{"compound": "In3Ga4AsSb6", "space_group": "Cm", "system": "S substituting for Sb (site 1 of 6), 1 in 18", "method": "PBEsol", "remark": "doubtful", "substitution energy [eV]": -0.7}
{"compound": "hexagonal ZrNiCuAl", "space_group": "P-6m2", "method": "BEEF-vdW", "density of states within about 0.4 eV of the Fermi energy [states/eV per atom]": 0.608}
{"compound": "barytocalcite BaCaC₂O₆", "system": "B_C defect (site 2 of 2), 1 out of 8", "method": "LDA", "calculated largest energy gap near the Fermi level [eV]": 4.574, "calculated occupied-unoccupied gap [eV]": 0.122}
{"compound": "trigonal Hg₂Zn₄SeTe₅", "space_group": "P3m1", "method": "r2SCAN", "lattice parameter a [Å]": 4.369, "length of lattice vector c [Å]": 21.64}